First-principles data

We ran r2SCAN on an O atom (bonded to 1 In, 1 Ga and 2 Zn; 3.30 Å from the defect) at an O vacancy (charge +2; the missing O was bonded to 1 In and 2 Zn; nearest metals In at 2.2 Å, Zn at 2.4 Å, Zn at 2.5 Å, Ga at 2.7 Å and Ga at 2.8 Å) in amorphous InGaZnO4 (remark: not checked against measurements; a learned potential made the glass; without the cell's charged background, about 0.2 eV higher per unit of positive charge; with the core hole its sign may differ) and found that its initial-state contribution to the O 1s binding energy shift from the average over O atoms in the defect-free film is -0.09 eV and its initial-state O 1s core-level binding energy shift relative to the same atom in the defect-free structure is 0.14 eV.